1. Sb2Te3(0001) on a NiTiO3(0001) substrate: r2SCAN+rVV10 work of separation 0.47 J/m², shortest distance across 2.91 Å, interface dipole -0.43 eV
2. PbS(110) on a Th2N2Te(103) substrate: r2SCAN+rVV10 work of separation 0.85 J/m², shortest distance across 2.33 Å, interface dipole 0.16 eV
3. HfSi(210) on a CuAl2(101) substrate: r2SCAN+rVV10 work of separation 2.28 J/m², shortest distance across 2.37 Å, contact potential -0.48 eV
4. ZrN(100) on an YPd3(100) substrate: r2SCAN+rVV10 work of separation 2.78 J/m², shortest distance across 2.26 Å, contact potential -2.63 eV